* Os5Si4(10-14) slab (R-3m): r²SCAN electron work function 4.81 eV
* Zr2S(10-11) slab (P63/mmc): r²SCAN+rVV10 electron work function 3.98 eV